Calculated properties

monoclinic LaAlTe$_{3}$ [C2/m, #12] | r2SCAN+rVV10 | abs(C$_{Q}$) for Al 5.01 MHz | highest-frequency Al NQR line 1.34 MHz
V5W3O20 [P-1] | r2SCAN+U shifted to the HSE06 gap | n (λ = 589 nm, E at 10° to b) 2.38 | refractive index n at 26° from [100] (λ = 589 nm) 2.70 | refractive index at 45° from [001] at a wavelength of 589 nm 3.12